Computed values

Within DFT-PBEsol, TiMgH₆ [R3̄] (remark: without LO-TO splitting) is found to have a highest Γ-point phonon frequency of 1666 cm⁻¹.
C2H2Cl4 [P21/c] (at 2 GPa) was studied in SevenNet-l3i5+D3(BJ) (machine-learned potential) (remark: without LO-TO splitting), where its highest Γ-point phonon frequency equals 3141 cm⁻¹.
Ni₅Fe₃Mn₂ [P4/mmm] was studied in MEAM (force field) (remark: without LO-TO splitting), where its highest Γ-point phonon frequency equals 267 cm⁻¹.
Ni₃FeB₄ [Pmm2] was studied in MACE-MPA-0 (machine-learned potential) (remark: without LO-TO splitting), where its highest Γ-point phonon frequency equals 673 cm⁻¹.
Within r²SCAN+D3(BJ), C₁₂H₃₂N₂Se₉ [C2] (remark: without LO-TO splitting) is found to have a highest Γ-point phonon frequency of 3360 cm⁻¹.
diplatinum silicide (Pt₂Si) [Fm3̄m] was studied in DFT-r2SCAN (remark: without LO-TO splitting), where its highest Γ-point phonon frequency equals 330 cm⁻¹.
Within rev-vdW-DF2, CoTeBr [P3m1] (remark: without LO-TO splitting) is found to have a highest Γ-point phonon frequency of 264 cm⁻¹.
MgPb₃S₄ [P4/mmm] was studied in PET-MAD-S 1.6 (machine-learned potential) (remark: without LO-TO splitting), where its highest Γ-point phonon frequency equals 296 cm⁻¹.
Within DFT-r2SCAN, AlFe₂V [Fm3̄m] (remark: without LO-TO splitting) is found to have a highest Γ-point phonon frequency of 394 cm⁻¹.
Within DFT-PBEsol, Cd₅MgS₂Te₄ [P3m1] (remark: without LO-TO splitting) is found to have a highest Γ-point phonon frequency of 360 cm⁻¹.
Within MACE-MPA-0 (machine-learned potential), HfZrSnO6 [P3m1] (remark: without LO-TO splitting) is found to have a highest Γ-point phonon frequency of 600 cm⁻¹.
C₂H₇ClN₄O₅ [P2₁/c] (pressure: 6 GPa) was studied in PET-OMat-S+D3(BJ) (machine-learned potential) (remark: without LO-TO splitting), where its highest Γ-point phonon frequency equals 3578 cm⁻¹.
Within DFT-PBEsol, Ga₂ZnGd₉ [Cmmm] (remark: without LO-TO splitting) is found to have a highest Γ-point phonon frequency of 150 cm⁻¹.
Within DFT-PBEsol, Ca3Ta2O3Te4 [P63] (remark: without LO-TO splitting) is found to have a highest Γ-point phonon frequency of 780 cm⁻¹.
Within rVV10, C₂₀H₁₈ [C2] (pressure: 1.5 GPa) (remark: without LO-TO splitting) is found to have a highest Γ-point phonon frequency of 3120 cm⁻¹.
Within PET-OMat-S (machine-learned potential), Nb₆W [I4/mmm] (remark: without LO-TO splitting) is found to have a highest Γ-point phonon frequency of 219 cm⁻¹.
Within DFT (LDA), beta-uranium disilicide [P6/mmm] (remark: without LO-TO splitting) is found to have a highest Γ-point phonon frequency of 478 cm⁻¹.
Zr₃C [P6₃22] was studied in SevenNet-0 (machine-learned potential) (remark: without LO-TO splitting), where its highest Γ-point phonon frequency equals 549 cm⁻¹.
Within DFT-PBEsol, NiSr₂O₃F [P4/nmm] (remark: without LO-TO splitting) is found to have a highest Γ-point phonon frequency of 559 cm⁻¹.
HgBe4S5 [I-4] was studied in SevenNet-0 (machine-learned potential) (remark: without LO-TO splitting), where its highest Γ-point phonon frequency equals 540 cm⁻¹.
PdCo₂Si₂ [P4/mbm] was studied in DFT-PBEsol (remark: without LO-TO splitting), where its highest Γ-point phonon frequency equals 429 cm⁻¹.
Within PET-OMat-S (machine-learned potential), Sn7Ge4C [P3m1] (remark: without LO-TO splitting) is found to have a highest Γ-point phonon frequency of 495 cm⁻¹.
Zn₂Cd₄S₃Se₃ [C2/m] was studied in SevenNet-l3i5 (machine-learned potential) (remark: without LO-TO splitting), where its highest Γ-point phonon frequency equals 243 cm⁻¹.
Zn₆SSe₄Te [P3m1] was studied in Stillinger-Weber (force field) (remark: without LO-TO splitting), where its highest Γ-point phonon frequency equals 426 cm⁻¹.